| crystal | system | functional | remark | enthalpy minus the summed enthalpies of the isolated reactants, all at 298 K [kJ/mol] |
|---|---|---|---|---|
| gas-phase encounter complex of Al(CH3)3 and SiF(OSiH3)3 leading to Al(CH3)2F and Si(CH3)(OSiH3)3 | singlet; second reactant: a molecular model of a fluoride; surface modeled: silica | r2SCAN-D4//ωB97X-D3(BJ) | not checked against measurements | -50.9 |
| product complex (PC) of Al(CH3)3(g) + Si(NH2)(OSiH3)3(g) → Al(CH3)2(NH2)(g) + Si(CH3)(OSiH3)3(g) | singlet; second reactant: a molecular model of an amino group on oxide; surface modeled: silicon oxynitride | ωB97M-V//ωB97X-D3(BJ) | not checked against measurements | -123.2 |
| intermediate in the gas-phase ligand-exchange reaction Ta(CH3)3Cl2 + AlH3 → TaH(CH3)2Cl2 + AlH2(CH3) | singlet state, old and new bonds both present | ωB97M-V//ωB97X-D3(BJ) | not checked against measurements | -69.6 |
| gas-phase adduct of Al(CH3)2Cl with N2H4 preceding protonolysis to Al(NH2NH)(CH3)Cl and CH4 | in the singlet electronic state | PBE0-D3(BJ)//ωB97X-D3(BJ) | not checked against measurements | -123.3 |
| an intermediate of the gas-phase ligand exchange RhCl(CO)2 + AlH3 → RhH(CO)2 + AlH2Cl | singlet, with both the old and the new bonds | ωB97M-V//ωB97X-D3(BJ) | not checked against measurements | -243.1 |
| reactant complex of the gas-phase ligand exchange Rh(C2H4)2(acac) + Al(CH3)3 → Rh(C2H4)2(CH3) + Al(acac)(CH3)2 | singlet; acac: acetylacetonate | r2SCAN-D4//ωB97X-D3(BJ) | not checked against measurements | -62.2 |
| reactant complex (RC) for the insertion reaction GeH4 + SiH2 → GeH3SiH3 in the gas phase | in the singlet electronic state | PBE0-D3(BJ)//ωB97X-D3(BJ) | not checked against measurements | -58.5 |
| the reactant complex of the gas-phase insertion MoH2Cp2 + SiCl2 → MoH(SiHCl2)Cp2 | singlet | PBE0-D3(BJ)//ωB97X-D3(BJ) | not checked against measurements | -80.3 |
| gas-phase complex formed between MoOCl4 and NH3 prior to the addition step that gives Mo(NH2)(OH)Cl4 | in the singlet electronic state | r2SCAN-D4//ωB97X-D3(BJ) | not checked against measurements | -58.5 |
| reactant complex of the gas-phase reaction MoH2Cp2 + Si(OH)2(OSiH3)2 → MoH(OSi(OH)(OSiH3)2)Cp2 + H2 | singlet; second reactant: a molecular model of a geminal silanol; surface modeled: silica | PBE0-D3(BJ)//ωB97X-D3(BJ) | not checked against measurements | -49.7 |
| gas-phase adduct of ZnCl2 with N2H4 preceding protonolysis to Zn(NH2NH)Cl and HCl | in the singlet electronic state | PBE0-D3(BJ)//ωB97X-D3(BJ) | not checked against measurements | -99.9 |
| the product complex of the gas-phase ligand exchange HfF4 + AlCl3 → HfClF3 + AlCl2F | singlet | PW6B95-D3(BJ)//ωB97X-D3(BJ) | not checked against measurements | -151.9 |